TaMo (space group Cmmm, #65) by r²SCAN → bulk elastic modulus 237 GPa
Ag₄LiI₅ (space group R3̄m, #166) by MACE-MPA-0 (machine-learned potential) → bulk elastic modulus 29 GPa
KSnBr3 (space group R3c) by GGA-PBEsol → bulk elastic modulus 19 GPa
CsRb₂Br₃ (space group P3̄m1, #164) by N12 → bulk elastic modulus 11 GPa
Ta₂MoN₃ (space group P6̄2c, #190) by PET-OMat-S (machine-learned potential) → bulk elastic modulus 305 GPa
MgTaIrZn (space group F4̄3m, #216) by GGA-PBEsol → bulk elastic modulus 178 GPa
RbTaOIBr₃ (space group P1, #1) by rVV10 → bulk elastic modulus 18 GPa
Cu6SnWSe7S (space group R3m) by GGA-PBEsol → bulk elastic modulus 57 GPa
TaTiW₆ (space group Cmmm, #65) by GGA-PBEsol → bulk elastic modulus 280 GPa
Co2Ir2Ni (space group Cm) by PET-OMat-S (machine-learned potential) → bulk elastic modulus 202 GPa
CaCdC₂N₄ (space group R3̄m, #166), 1 + 1 superlattice by PET-OMAD-S (machine-learned potential) → bulk elastic modulus 82 GPa
ZnHfO3 (space group R3c) by GGA-PBEsol → bulk elastic modulus 180 GPa
CdHgZn2Se4 (space group I-4) by MACE-MPA-0+D3(BJ) (machine-learned potential) → bulk elastic modulus 54 GPa
Ga₄AlSb₃As₂ (space group Imm2, #44) by GGA-PBEsol → bulk elastic modulus 57 GPa
Ga4Ge4Te3S (space group Pm) by rVV10 → bulk elastic modulus 32 GPa
Pd₇Sb (space group Fm3̄m, #225) by GFN1-xTB (tight binding) → bulk elastic modulus 160 GPa